{"compound": "FeSi-type RuSi", "space_group": "P213", "system": "I on Si's site", "method": "HSE", "distance from the I atom to its nearest neighbour, Ru (charge +3) [Å]": 2.45, "displacement of the I atom from the lattice site (charge +3) [Å]": 0.04, "distance from the I atom to its nearest neighbour, Ru (charge +2) [Å]": 2.46, "displacement of the I atom from the lattice site (charge +2) [Å]": 0.01, "distance from the I atom to its nearest neighbour, Ru (charge +1) [Å]": 2.47, "displacement of the I atom from the lattice site (charge +1) [Å]": 0.02}